DFT results

Within ωB97M-V/SMD//B3LYP-D4 with no outer waters, the aqueous conversion of [In(C2H3N3)2(OH)(H2O)3]²⁺ (octahedral, singlet, ligand bound by 2 ring N, protonated at ring N ×2) to [In(C2H2N3)(C2H3N3)(H2O)4]²⁺ (octahedral, singlet, ligand bound by 2 ring N, protonated at ring N) (balanced by liquid water; ligand, in any protonation state: 1,2,4-triazole) (remark: not checked against measurements) is found to have a standard Gibbs free energy change at 25 °C of 6.5 kJ mol⁻¹.
Within HSE06, interstitial C in C in No. 227 (net spin moment: 1 μB for charge +1, 0 μB for charge 0) (remark: the spin is unsure; may be a broken-symmetry spin state; such values missed their lab check) is found to have a reorganization energy in charge state +1, from the optimized geometry of charge state 0 of 0.23 eV, a Huang–Rhys S of the final charge state +1 after a vertical transition at the geometry of charge state 0 of 2.8, a ħω_eff, charge state q = +1, along the +1/0 configuration coordinate of 82 meV, a reorganization energy in charge state 0, from the optimized geometry of charge state +1 of 0.16 eV, a Huang–Rhys S of the final charge state 0 after a vertical transition at the geometry of charge state +1 of 2.3 and a ħω_eff, charge state q = 0, along the +1/0 configuration coordinate of 71 meV.